Simulation summary

Within HSE06 hybrid DFT, hexagonal graphite (carbon) (under biaxial strain of +1.5% in the (0001) plane, other dimensions fixed) is found to have a computed band gap Eg of 0.0 eV. When unstrained C (graphite, P63/mmc) is measured, the band gap is 0.0 eV (0 K).